Computed values

crystal	space group	case	theory	remark	result
K₄PdPtS₄	Cm	-	DFT (r2SCAN)	-	average bond length from Pt to its 4 closest atoms 2.374 Å; average bond length from Pd to its 4 closest atoms 2.383 Å
Cd₂HgSe₃	Cc	-	hybrid DFT (HSE06)	-	computed electronic band gap 0.92 eV
Sc₃Ag₂Al	P-3m1	-	DFT (r2SCAN)	-	near-Fermi-level density of states (DOS, window half-width ≈ 0.2 eV) 0.717 states/eV per atom; direction-averaged ωp 3.581 eV; unscreened plasma energy in the basal plane 3.886 eV; Drude plasma energy ħω_p along the c axis 2.875 eV; direction-averaged ρλ 14.50 10⁻¹⁶ Ω m²; (ρλ)_ab 12.34 10⁻¹⁶ Ω m²
Sn₂Si₇C	R3m	+1.5% biaxial strain in the (0001) plane, other dimensions held	DFT (PBEsol)	without LO-TO splitting	top zone-centre optical mode 708 1/cm
LaLuP₂	R-3m	-	DFT (r2SCAN)	-	ρ 6.400 g/cc; avg. NN distance rNN 2.863 Å; unit-cell parameter a 4.103 Å; c lattice constant 20.06 Å; mean bond length between the Lu site and its 6 nearest neighbours 2.824 Å
LiInSSe	I2₁2₁2₁	+1.5% uniaxial strain along [100]	HISS	-	computed electronic band gap 3.32 eV
Sc₃AgAl₃Ge₂	P-62m	-	WC	-	near-Fermi-level density of states (DOS, window half-width ≈ 0.2 eV) 0.557 states/eV per atom
Ca2Zn3O5	R-3m	-	DFT (PBEsol)	-	lowest q = 0 optical phonon frequency ν_opt (minus sign if imaginary) 74.65 1/cm; κl,avg (300 K) 3.224 W/m·K; lattice contribution to the thermal conductivity normal to the c axis at room temperature 3.516 W/m·K; lattice thermal conductivity in the c direction at room temperature 2.641 W/m·K; average κL at room temperature (isotopically pure) 3.241 W/m·K
Ba₂RuBO₆	Fm-3m	-	MACE-MPA-0 (machine-learned potential)	not the ground state	enthalpy of formation -1.67 eV/atom
Co₃Cu	I4/mmm	-	DFT (LDA)	-	computed electronic band gap 0.00 eV
hafnium germanate	I-4m2	-	SevenNet-0 (machine-learned potential)	-	lowest q = 0 optical phonon frequency ν_opt (minus sign if imaginary) 122.8 1/cm
TiRhAl₂	I4/mmm	at 4.5 GPa	DFT (r2SCAN)	without LO-TO splitting	top zone-centre optical mode 375 1/cm